Calculated properties

Calculations on Ca2Cd6GeSi (P4mm) with DFT-PBEsol (remark: doubtful: the cell and its end members may not have kept one structure) yield a formation energy referenced to the P4/nmm phases of CaCd3Si and CaCd3Ge of 0.482 meV per atom.